Simulation summary

[CCSD(T)//PBE0-D3(BJ)] gas-phase reaction Rh(allyl)(CO)2 → Rh(CO)2 + allyl (remark: not checked against measurements; the program warned about an electronic state): bond dissociation enthalpy at 298 K = 340.2 kJ mol⁻¹